Computed values

AuBa<sub>2</sub>S<sub>2</sub>Cl [C2/m]; PBEsol; average nearest-neighbor distance 2.729 angstrom
Zn3Mo2O9 [P21/m], Pb substituting for Mo (site 2 of 2), 1 in 4; LDA (remark: doubtful: the moment doesn't fit the electron count, so bands are partly filled on this k-mesh); calculated largest spacing between adjacent energy levels near the Fermi level 1.770 eV; calculated HOMO-LUMO gap 0.000 eV
BaNb7O9 [P4/mmm], Bi substituting for Nb (site 3 of 3), 1 in 14; PBEsol; DOS within ~0.4 eV of E<sub>F</sub> 0.292 states/eV per atom
scandium zinc nitride (Sc<sub>3</sub>ZnN) [Imma], V<sub>Sc</sub><sup>0</sup> center (13-fold site), supercell of 30 atoms; PBEsol; calculated HOMO-LUMO gap 0.000 eV
lanthanum platinum copper silicide (La<sub>2</sub>Pt<sub>4</sub>CuSi<sub>3</sub>) [C222], As<sub>Si</sub> center (5-fold site), 1-in-9 replacement; rev-vdW-DF2; DOS within ~0.4 eV of E<sub>F</sub> 0.491 states/eV per atom
NbZrGe<sub>2</sub>Sb<sub>2</sub> [P4mm], Zr<sub>Ge</sub><sup>0</sup> center, supercell of 24 atoms; LAK; DOS within ~0.4 eV of E<sub>F</sub> 0.347 states/eV per atom
Sc<sub>8</sub>P<sub>3</sub>S<sub>4</sub> [C2/m], V<sub>P</sub><sup>0</sup> center (site 2 of 2), supercell of 30 atoms; r²SCAN; DOS within ~0.4 eV of E<sub>F</sub> 0.453 states/eV per atom
TlSe-type InGaSe2 [I4/mcm], (100) surface, 4.0 Å film; r2SCAN+D3(BJ)-ATM; E<sub>vac</sub> − E<sub>CBM</sub> 5.2 eV